{"compound": "Cd₄S₃Se", "space_group": "P3m1", "method": "LAK", "theoretical largest gap near EF [eV]": 1.577, "theoretical energy separation between the highest filled and lowest empty states [eV]": 1.577}